MgTcC2 (R-3m); revTPSS; formation energy per atom 0.43 eV/atom
MnSiN2 (I-42d), temperature: 300; Boltzmann equation in the hybrid HSE06 (remark: without scattering by spins); mean phonon thermal conductivity at 300 K from Boltzmann transport with the HSE06 hybrid functional 59.00 W/(m K); lattice thermal conductivity along the least conductive direction at 300 K (BTE, HSE06) 58.54 W/(m K); max-to-min anisotropy ratio of the phonon thermal conductivity at 300 K from HSE06 BTE calculations 1.01
Nb2V2O5 (C2/m); r2SCAN+U; V/N 11.2 Å³/atom
Cd2SnGeP4 (I-4); r²SCAN; V/N 24.0 Å³/atom
Ba2AgP (Fm-3m); HSE; computed VBM–CBM gap 0.62 eV
Re8RuOs (C2); r²SCAN; G 204 GPa; tensile modulus 520 GPa
2H-LiTaS2 (P63/mmc), temperature: 300, mass of: Li, mass: 1.0; Boltzmann equation in the hybrid HSE06, with Li's mass set to 1; direction-averaged lattice thermal conductivity κ_lat at 300 K from the HSE06 phonon BTE with one element's atomic mass altered 34.49 W/(m K); largest eigenvalue of the κl tensor at 300 K (Peierls–Boltzmann equation, HSE06, mass of one species rescaled) 48.22 W/(m K); lattice thermal conductivity along the least conductive direction at 300 K (BTE, HSE06, atomic mass of one element changed) 7.03 W/(m K); lattice thermal conductivity anisotropy ratio κ_max/κ_min at 300 K (BTE, HSE06, one element's mass changed) 6.86; mean lattice thermal conductivity κl at 300 K from HSE06 Boltzmann transport, with all elements monoisotopic and one assigned a different mass 36.15 W/(m K); average fractional linewidth Γ/ω at T = 300 K from the HSE06 phonon BTE with a fictitious mass for one atomic species 1.20 %
TlScSe2 (R-3m); HSE; HSE06 conduction-band complexity factor 3.2; me* (HSE06, lightest direction) 0.69 m0; me* (HSE06, heaviest direction) 0.99 m0; smallest HSE06 direct gap between the first and second conduction bands near the band edge 0.32 eV; assured electron complexity factor (HSE06) 3.2; assured DOS mass md* for electrons from HSE06 1.86 m0
La3Sc(BO3)4 (P-1); r²SCAN; V/N 12.4 Å³/atom
Sr2La2Ge2O9 (P21/c); r²SCAN; V/N 16.5 Å³/atom
Ag2WSe4 (I-42m); r2SCAN+rVV10; total magnetic moment per atom 0.00 μB per atom
YBiFe6(BO3)8 (P2); r2SCAN+U; total magnetic moment per atom 0.00 μB per atom
BaC2 (C2/m); r2SCAN+rVV10; V/N 22.8 Å³/atom
Cu2GaAl2 (P-3m1), spin-orbit: if heavy; phonons alone in r2SCAN, at 300 K; resistivity due to electron-phonon scattering at 300 K 8.75 μΩ-cm; r2SCAN electron mean free path at 300 K, including any spin-orbit correction 14.5 nm
Mg4CdS5 (I4/m), (100) surface; r²SCAN; surface energy per unit area 0.62 J/m2
Rb2Na2Sn2Sb2BrCl (R3m); r²SCAN; G 12 GPa; tensile modulus 31 GPa